First-principles data

Task: estimate the PBEsol result for Fe2Co6NiSi3 (I4/mmm).
Answer: electronic DOS in a window of about ±0.4 eV centered on the Fermi energy 0.903 states/eV per atom, spin polarization around the Fermi energy -46.01 % and largest local magnetic moment (spin contribution) 2.699 μ_B

Q: What does PET-MAD-S 1.6 (machine-learned potential) give for V (Im-3m) (+0.5% biaxial strain in the (110) plane)?
A: The ΔE vs. the undeformed cell is 0.173 meV/atom and the ⟨σ_∥⟩ (tension positive) is 0.479 GPa.